DFT results

Q: What does rev-vdW-DF2 give for TiCl₄(ads) → TiCl₃(ads) + Cl(ads) on C54 TiSi₂(111) (Si termination, CH₃ precoverage 8.8 nm⁻²) (1.36 nm² cell) (remark: the surface itself rearranges; may include a further rebuilding of the surface)?
A: The Ti-Cl distance in the transition state (breaking bond) is 3.06 Å, the magnitude of the transition state's imaginary frequency (rigid slab) is 108 cm-1, the net Bader charge on the adsorbate in the transition state is -0.71 e and the zero-point correction to the forward barrier is -0.02 eV.